First-principles data

Q: What does HSE06 hybrid DFT give for substitutional strontium on the hafnium site complexed with substitutional tantalum on the hafnium site (SrHf–TaHf) in ferroelectric orthorhombic hafnium oxide (charge 0, spin 1/2, about C1 symmetry, nucleus: Sr with 8 O at 2.31 to 3.05 Å, part of the defect, 2.32 Å from the atom with the most spin) (remark: this charge is never the stable one; the electron may be partly the host's own; the isotropic part lacks core polarization)?
A: The isotropic ⁸⁷Sr hyperfine coupling constant is -19.3 MHz and the ⁸⁷Sr anisotropic hyperfine coupling b (A∥ = a + 2b) is -7.11 MHz.

Task: estimate the DD-PBE0 on HSE06 geometries result for substitutional strontium on the hafnium site complexed with the oxygen vacancy (SrHf–VO) in HfZrO4 (HZO) [Pc] (polar orthorhombic phase, Hf and Zr in alternate (001) planes, charge +1, spin 1/2, on the O site with 2 Hf and 1 Zr at a mean 2.11 Å, about C1 symmetry, nucleus: Sr with 7 O at 2.30 to 2.72 Å, part of the defect, 2.65 Å from the atom with the most spin) (remark: this charge is never the stable one; the isotropic part lacks core polarization).
Answer: isotropic ⁸⁷Sr hyperfine coupling constant -1.99 MHz and ⁸⁷Sr anisotropic hyperfine coupling b (A∥ = a + 2b) -1.68 MHz

Q: What does DD-PBE0 on HSE06 geometries give for substitutional aluminum on the titanium site complexed with the oxygen vacancy (AlTi–VO) in tetragonal strontium titanate (charge +2, spin 1/2, on the O site with 4 Sr and 2 Ti at a mean 2.49 Å, about C1 symmetry, nucleus: Sr with 11 O at 2.64 to 2.80 Å, 2.67 Å from the atom with the most spin) (remark: some of the distortion may be the host's own; the isotropic part lacks core polarization)?
A: The isotropic ⁸⁷Sr hyperfine coupling constant is 5.37 MHz and the ⁸⁷Sr anisotropic hyperfine coupling b (A∥ = a + 2b) is 0.38 MHz.